First-principles data

At the PBE level, a (110)-oriented surface of B1 ScN (film thickness 6.4 Å) shows a surface energy of 2.48 J/m².
According to PBEsol, the (010) surface of WMo2 [Fmmm] (4.4 Å film) has a surface energy of 3.12 J/m².
According to PBEsol, a (010)-oriented surface of PbZrS3 [#62] (film thickness 5.6 Å) (remark: doubtful: it includes the strain energy of another functional's geometry) has a surface energy of 0.77 J/m².
At the PBEsol level, a (10-10)-oriented surface of CoAl [#166] (film thickness 6.2 Å) shows a surface energy of 1.71 J/m².
At the PET-OMat-S (machine-learned potential) level, a (010)-oriented surface of MoPt2-type VPt2 (film thickness 9.6 Å) shows a surface energy of 2.54 J/m².
According to PBEsol+D3(BJ), a (11-20)-oriented surface of ordered AlAs0.5Sb0.5 [#160] (film thickness 6.3 Å) (remark: doubtful: it includes the strain energy of another functional's geometry) has a surface energy of 0.93 J/m².
According to PBE, the (010) surface of gamma-TeO2 [P212121] (10.2 Å film) has a surface energy of 0.28 J/m².
At the SevenNet-0 (machine-learned potential) level, a (11-20)-oriented surface of NaLuS2 [#166] (film thickness 5.8 Å) shows a surface energy of 0.93 J/m².